First-principles data

Calculations on an isolated Sn⁰–W⁰ atom pair (lowest electronic state found, positive if the W end is positive) with scalar-relativistic r2SCAN yield a dipole moment function μ(R) at R = 0.9 Å of 5.36 D, a dipole moment function μ(R) at R = 1 Å of 5.51 D, a dipole moment function μ(R) at R = 1.1 Å of 5.16 D, a dipole moment function μ(R) at R = 1.2 Å of 2.50 D, a dipole moment function μ(R) at R = 1.3 Å of 2.17 D and a dipole moment function μ(R) at R = 1.4 Å of 1.81 D.
With ωB97X-D3(BJ), we obtain for gaseous MoO(OSi(OSiH3)3)Br2Cl a μ_tot of 2.84 D.
With ωB97M-V without VV10//ωB97X-D3(BJ), we obtain for gaseous Ti(OEt) (name: ethoxotitanium) (remark: a ground state's spin is unsure) a μ_tot of 0.79 D.
With rev-vdW-DF2, we obtain for gaseous C8H18Si2 (SMILES C[Si](C)(C)C#C[Si](C)(C)C) (from the crystal with space group P21/c, 2 formula units per primitive cell) a total dipole moment μ_tot of 0.00 D and an average length of the Si–C bonds of 1.869 Å.
With PBE0-D3(BJ), we obtain for gaseous Ru(dmbd)(CO)3 (dmbd: 2,3-dimethylbutadiene) a molecular dipole of 3.04 D, a HOMO eigenvalue of -6.58 eV, a calculated HOMO-LUMO energy gap of 5.87 eV, a ZPVE of 445.9 kJ mol⁻¹, a S°(298 K) of 492 J/(mol K) and a wavenumber of the strongest IR-active mode in the harmonic approximation of 2097 1/cm.
Calculations on gaseous Hf(BH4)4 (from the crystal with space group P-43m, 1 formula unit per primitive cell, hypothetical packing copied from the Zr analogue) with rev-vdW-DF2 yield a total dipole moment μ_tot of 0.00 D, a lowest harmonic frequency ω_min of 203 1/cm and an average length of the Hf–B bonds of 2.286 Å.
With PBE0-D3(BJ), we obtain for gaseous BH2I a magnitude of the electric dipole moment, μ of 0.41 D, an energy of the highest occupied molecular orbital (HOMO) of -7.59 eV, a calculated HOMO–LUMO energy gap of 5.37 eV, a zero-point vibrational energy of 52.8 kJ mol⁻¹ and a S°(298 K) of 254 J/(mol K).
Calculations on an isolated B⁰–Br⁰ atom pair (lowest electronic state found, positive if the Br end is positive) with scalar-relativistic r2SCAN yield a dipole moment function μ(R) at R = 0.4 Å of -1.28 D, a dipole moment function μ(R) at R = 0.45 Å of -0.98 D, a dipole moment function μ(R) at R = 0.5 Å of -0.94 D, a dipole moment function μ(R) at R = 0.6 Å of -0.70 D, a dipole moment function μ(R) at R = 0.7 Å of -0.25 D and a dipole moment function μ(R) at R = 0.8 Å of 3.25 D.